Computed values

- Cu4(NH3)(CN2)2 (P63mc, hexagonal): r²SCAN formation energy per atom 0.07 eV per atom
- FeRhPdCu (F-43m, cubic): r²SCAN formation energy per atom -0.14 eV per atom
- Fe3Pt4Zn (Pmmm, orthorhombic): r²SCAN formation energy per atom -0.38 eV per atom
- LaYC (P3m1): r2SCAN+rVV10 formation energy per atom -0.28 eV per atom
- Sr5LaN4 (C2/m, monoclinic): r²SCAN formation energy per atom -0.78 eV per atom
- BiMgS2Cl (C2/m, monoclinic): r²SCAN formation energy per atom -1.20 eV per atom
- Pt3In2Sn (Cmcm, orthorhombic): r²SCAN formation energy per atom -0.63 eV per atom
- Zr2ZnGa3 (Fmmm, orthorhombic): r²SCAN formation energy per atom -0.56 eV per atom
- Ag2InSnTe4 (I-42m, tetragonal): r2SCAN+rVV10 formation energy per atom -0.18 eV per atom
- Na2Mg(H2P2O7)2·4H2O (P21/m, monoclinic): r2SCAN+rVV10 formation energy per atom -1.83 eV per atom
- La2Pt4CuGa3 (P-4m2, tetragonal): r²SCAN formation energy per atom -0.98 eV per atom
- CaMgIn2 (P4/mmm, tetragonal): r²SCAN formation energy per atom -0.39 eV per atom
- ordered Ba0.8Sr0.2Cl2 (I4/m, tetragonal): r2SCAN+rVV10 formation energy per atom -2.99 eV per atom
- K2MgNpTe4 (P2/m): r2SCAN+rVV10 formation energy per atom -1.20 eV per atom
- HfZrPdZn (P4mm, tetragonal): r²SCAN formation energy per atom -0.43 eV per atom
- Cs2Pr2NpSe6 (C2/m, monoclinic): r2SCAN+rVV10 formation energy per atom -1.91 eV per atom
- ScHfSb (I4/mmm, tetragonal): r²SCAN formation energy per atom -0.74 eV per atom
- MnAl2 (I41/amd, tetragonal): r²SCAN formation energy per atom -0.24 eV per atom
- BaCaNiF7 (P21/c): r2SCAN+U formation energy per atom -3.31 eV per atom
- Ba2SmInS5 (Cmc21, orthorhombic): r2SCAN+rVV10 formation energy per atom -2.04 eV per atom
- Cs2PtC2 (P-3m1, trigonal): r²SCAN formation energy per atom -0.18 eV per atom
- LuAuAl (P-62m, hexagonal): r²SCAN formation energy per atom -0.85 eV per atom
- CaPt2InSn (P4/nmm, tetragonal): r²SCAN formation energy per atom -0.79 eV per atom
- cubic double perovskite Sr2YIrO6: r²SCAN formation energy per atom -2.57 eV per atom
- Y4Ru3Ga (P4/mmm, tetragonal): r²SCAN formation energy per atom -0.41 eV per atom
- BaRh2Bi2 (P21/m, monoclinic): r2SCAN+rVV10 formation energy per atom -0.52 eV per atom
- Ca2PaIr2 (C2/c, monoclinic): r²SCAN formation energy per atom -0.69 eV per atom
- LaScIr (P4/nmm, tetragonal): r²SCAN formation energy per atom -0.77 eV per atom
- Y2Zr4Ga3C3 (C2/c, monoclinic): r²SCAN formation energy per atom -0.80 eV per atom
- BaNiAuGa2 (P4/nmm, tetragonal): r²SCAN formation energy per atom -0.48 eV per atom
- NbIr (P21/m, monoclinic): r²SCAN formation energy per atom -0.59 eV per atom
- RhAu2Zn6 (C2/m, monoclinic): r²SCAN formation energy per atom -0.28 eV per atom